Simulation summary

rock-salt LaO by Meep, on r2SCAN+rVV10 → wire-grid extinction ratio at 193 nm 12.9 dB, wire-grid transmittance at 193 nm 47 %
Al4C2SeS (space group P3m1, No. 156) by Meep, on r2SCAN with the gap of HSE06 → wire-grid extinction ratio at 193 nm 31.3 dB, wire-grid transmittance at 193 nm 24 %
HfZn4 (space group Imma, No. 74) by Meep, on r2SCAN → wire-grid extinction ratio at 193 nm 14.3 dB, wire-grid transmittance at 193 nm 32 %
GdScO3 (space group Pnma) by Meep, on r2SCAN+rVV10 with the gap of HSE06 → wire-grid extinction ratio at 193 nm 4.9 dB, wire-grid transmittance at 193 nm 57 %
La3ZrO (space group Pm-3m, No. 221), gap: HSE06, wavelength: 193, period: 100, width: 30, height: 150 by Meep, on PBEsol → wire-grid extinction ratio at 193 nm 6.4 dB, wire-grid transmittance at 193 nm 19 %
ScTi3 (space group P63/mmc) by Meep, on r2SCAN → wire-grid extinction ratio at 193 nm 9.0 dB, wire-grid transmittance at 193 nm 21 %
ZnSnBiAs (space group R3m, No. 160) by Meep, on r2SCAN+rVV10 → wire-grid extinction ratio at 193 nm 11.3 dB, wire-grid transmittance at 193 nm 28 %
Bi8Se7 (space group P-3m1, No. 164) by Meep, on r2SCAN+rVV10 → wire-grid extinction ratio at 193 nm 4.3 dB, wire-grid transmittance at 193 nm 18 %